First-principles data

amorphous indium gallium zinc oxide with an atomic ratio of In:Ga:Zn = 1:3:2, O atom (bonded to 1 Ga and 3 Zn; 2.90 Å from the defect) at interstitial H (charge +1; as a hydroxyl; nearest metals Zn at 2.4 Å, In at 2.4 Å, Zn at 2.5 Å, Zn at 2.7 Å and Zn at 2.7 Å)
functional: LAK on r2SCAN geometries
remark: such values missed their lab check; a learned potential made the glass
¹⁷O NMR quadrupolar coupling parameter C_Q: -2.96 MHz

zinc-blende AlAs (F4̄3m, #216), Zn substituting for Al (Zn_Al), net charge -1 e
functional: HSE06 hybrid DFT
direction-independent on-site spring constant k of zinc: 6.7 eV/Å²